Formula	Symmetry	Theory	Remark	Enthalpy of formation [eV atom⁻¹]
AlAsInSb	Pmn2₁, No. 31	MACE-MPA-0 (machine-learned potential)	-	-0.22
GaInN₆ScY₃	Cm, No. 8	PBE	doubtful: it includes the strain energy of another functional's geometry	-1.06
GePdTi	P6̄2m, No. 189	revTPSS	doubtful: it includes the strain energy of another functional's geometry	-0.78
Cd₉HgS₁₂Zn₂	Cm, No. 8	PBE	doubtful: it includes the strain energy of another functional's geometry	-0.64
HfSi₈Ti₃	Amm2, No. 38	PBE	-	-0.55
HfPtSSe3	Cm	r²SCAN	doubtful: it includes the strain energy of another functional's geometry	-0.97
O₆Pt₃Zn	Cmmm, No. 65	PBE	-	-0.70
HfSiC2	R3m	PET-MAD-S 1.6 (machine-learned potential)	-	-0.14